First-principles data

Within r²SCAN with HSE06 band edges, a lanthanum atom occupying a carbon lattice site (LaC) in 4H-silicon carbide (space group P63mc) (site 2b, first coordination shell 4 × Si, average site–Si distance 1.88 Å) (remark: this method missed its lab check on levels) is found to have a ZPL (h⁺ capture at q = -1) of 2.34 eV, a reorganisation energy λ for hole capture by a centre of charge -1 of 0.21 eV, a mean energy of the phonons coupled to hole capture by a centre of charge -1 of 81 meV, a lower-bound Huang-Rhys factor for capture of a hole by the defect with charge -1 of 2.6, a ΔE_b (classical, nonradiative hole capture, q = -1) of 5.33 eV and an emission linewidth at 300 K for hole capture by the -1 charge state of 0.32 eV.
Within DFT-HSE06, Ti on In's site in zinc-blende InP (space group F-43m) (remark: this method missed its lab check on levels) is found to have a ZPL (e⁻ capture at q = +1) of 0.85 eV, a relaxation energy for electron capture in charge state +1 of 0.19 eV, a mean phonon energy E_ph for capture of an electron by the +1 charge state of 35 meV, a Huang–Rhys factor S (lower bound, electron capture, q = +1) of 5.4, a configuration-coordinate crossing-point barrier for electron capture by the +1 charge state of 0.58 eV and a luminescence band maximum for radiative capture of an electron by the defect with charge +1 of 0.66 eV.
A tin atom occupying a germanium lattice site (SnGe) in alpha-quartz germanium dioxide was studied in DD-RSH-CAM, where its ZPL (e⁻ capture at q = +1) equals 6.54 eV, its relaxation energy for electron capture in charge state +1 equals 1.87 eV, its mean phonon energy E_ph for capture of an electron by the +1 charge state equals 54 meV, its Huang–Rhys factor S (lower bound, electron capture, q = +1) equals 34.9, its configuration-coordinate crossing-point barrier for electron capture by the +1 charge state equals 2.92 eV and its luminescence band maximum for radiative capture of an electron by the defect with charge +1 equals 4.67 eV.
Within r²SCAN+rVV10 with HSE06 band edges, a phosphorus atom occupying a zinc lattice site (PZn) in zinc telluride (ZnTe) (space group F-43m) is found to have a ZPL (e⁻ capture at q = +1) of 1.22 eV, a relaxation energy for electron capture in charge state +1 of 0.82 eV, a mean phonon energy E_ph for capture of an electron by the +1 charge state of 21 meV, a Huang–Rhys factor S (lower bound, electron capture, q = +1) of 38.3 and a configuration-coordinate crossing-point barrier for electron capture by the +1 charge state of 0.05 eV.
Within DD-RSH-CAM, Er on Si's site in zinc-blende GeSi (space group F-43m) (remark: not converged with the cell's size; a charge may not be stable; this method missed its lab check on levels) is found to have a ZPL (e⁻ capture at q = 0) of 0.66 eV, a relaxation energy for electron capture in charge state 0 of 0.31 eV, a mean phonon energy E_ph for capture of an electron by the 0 charge state of 16 meV, a Huang–Rhys factor S (lower bound, electron capture, q = 0) of 19.7, a configuration-coordinate crossing-point barrier for electron capture by the 0 charge state of 0.10 eV and a luminescence band maximum for radiative capture of an electron by the defect with charge 0 of 0.35 eV.
N on Se's site in wurtzite CdSe (space group P63mc) was studied in DFT-HSE06 (remark: a lower state may be missing; not checked against measurements), where its ZPL (e⁻ capture at q = 0) equals 1.18 eV, its relaxation energy for electron capture in charge state 0 equals 1.78 eV, its mean phonon energy E_ph for capture of an electron by the 0 charge state equals 10 meV, its Huang–Rhys factor S (lower bound, electron capture, q = 0) equals 185.0 and its configuration-coordinate crossing-point barrier for electron capture by the 0 charge state equals 0.05 eV.
Interstitial potassium (K_i) in zirconia (ZrO2) (space group P42/nmc) was studied in DFT-HSE06 (remark: a lower state may be missing; the carriers may be the host's own; this method missed its lab check on levels), where its ZPL (h⁺ capture at q = 0) equals 5.08 eV, its reorganisation energy λ for hole capture by a centre of charge 0 equals 0.45 eV, its mean energy of the phonons coupled to hole capture by a centre of charge 0 equals 75 meV, its lower-bound Huang-Rhys factor for capture of a hole by the defect with charge 0 equals 6.0, its ΔE_b (classical, nonradiative hole capture, q = 0) equals 11.91 eV and its PL peak position for radiative hole capture by the 0 charge state equals 4.63 eV.
A phosphorus atom occupying a silicon lattice site (PSi) in alpha-silicon nitride (at the 6c position, 4 × N at ⟨d⟩ = 1.73 Å) was studied in r²SCAN with HSE06 band edges (remark: this method missed its lab check on levels), where its ZPL (h⁺ capture at q = -1) equals 3.92 eV, its reorganisation energy λ for hole capture by a centre of charge -1 equals 2.25 eV, its mean energy of the phonons coupled to hole capture by a centre of charge -1 equals 54 meV, its lower-bound Huang-Rhys factor for capture of a hole by the defect with charge -1 equals 41.2, its ΔE_b (classical, nonradiative hole capture, q = -1) equals 0.31 eV and its emission linewidth at 300 K for hole capture by the -1 charge state equals 0.93 eV.